DFT results

With GGA-PBE, we obtain for O-site N (site 4 of 4) in BaSrTi2O6 [Cm] (doped with 4.17% nitrogen) (remark: doubtful) a maximum atom-resolved spin moment of 0.473 μ_B.